Calculated properties

* lanthanum pyrosilicate (C2/m), N-for-O substitution (site 1 of 3), 1 in every 21 substituted: PBEsol net spin magnetic moment per cell 1 Bohr magnetons, largest on-site spin moment 0.561 Bohr magnetons
* TiNi$_9$Zn$_2$ (P4/mmm), neutral Zn vacancy, 48-site supercell: r2SCAN (remark: doubtful) net spin magnetic moment per cell 12.51 Bohr magnetons
* KNa$_3$Nb$_4$O$_{12}$ (Im$\bar{3}$m): SevenNet-l3i5+D3(BJ) (machine-learned potential) highest zone-center phonon frequency of the computed cell 866.5 cm-1
* LaYGa$_2$O$_6$ (R32): WC formation energy per atom -2.74 eV/atom